GaIn3NSb3 (R3m, rhombohedral); PET-MAD-S 1.6 (machine-learned potential); shear modulus (Hill average) 17.26 GPa; Young's modulus (Hill average) 46.53 GPa; elastic constant C11 69.65 GPa; elastic constant C12 43.15 GPa; elastic constant C13 32.86 GPa; elastic constant C33 105.7 GPa
CdZn2SeTe2 (I-4m2); PET-OMAD-S (machine-learned potential); shear modulus (Hill average) 20.78 GPa; Young's modulus (Hill average) 54.61 GPa; elastic constant C11 80.75 GPa; elastic constant C12 24.59 GPa; elastic constant C13 40.43 GPa; elastic constant C33 67.50 GPa
K2Mg2AsP (P4mm), 1 + 1 superlattice; GGA-PBEsol; shear modulus (Hill average) 20.41 GPa; Young's modulus (Hill average) 50.10 GPa; highest zone-centre vibration of the computed cell 321.3 cm⁻¹; Poisson's ratio (Hill average) 0.227; longitudinal speed of sound in a polycrystal 4.781 km/s; transverse speed of sound in a polycrystal 2.840 km/s
SnSr6GeNF (F-43m, cubic); GGA-PBEsol; shear modulus (Hill average) 33.38 GPa; Young's modulus (Hill average) 78.93 GPa; elastic constant C11 86.38 GPa; elastic constant C12 18.95 GPa; elastic constant C44 33.15 GPa; Poisson's ratio (Hill average) 0.182
CdZnZrLu (I4/mmm, tetragonal); PET-MAD-S 1.6 (machine-learned potential); shear modulus (Hill average) 24.10 GPa; Young's modulus (Hill average) 65.44 GPa; elastic constant C11 119.6 GPa; elastic constant C12 35.99 GPa; elastic constant C13 72.55 GPa; elastic constant C33 89.43 GPa
AgRh2Sc3 (P4/mmm, tetragonal); GGA-PBEsol; shear modulus (Hill average) 41.39 GPa; Young's modulus (Hill average) 111.5 GPa; elastic constant C11 176.0 GPa; elastic constant C12 104.3 GPa; elastic constant C13 96.64 GPa; elastic constant C33 148.7 GPa
Cd3ZnBa (I4mm, tetragonal); PET-OMat-S (machine-learned potential); shear modulus (Hill average) 9.79 GPa; Young's modulus (Hill average) 26.74 GPa; elastic constant C11 40.51 GPa; elastic constant C12 33.29 GPa; elastic constant C13 25.61 GPa; elastic constant C33 49.85 GPa
PbPd2Mn (Fm-3m, cubic); MACE-MPA-0 (machine-learned potential); shear modulus (Hill average) 16.19 GPa; Young's modulus (Hill average) 46.25 GPa; elastic constant C11 109.2 GPa; elastic constant C12 105.9 GPa; elastic constant C44 46.30 GPa; Poisson's ratio (Hill average) 0.428